Calculated properties

LDA run on Cs2K2Na4TeSe3 (space group Pm) (remark: doubtful: it includes the strain energy of another functional's geometry) finished: mixing energy relative to CsKNa2Te2 and CsKNa2Se2 in the P21/m structure = 11.19 meV atom⁻¹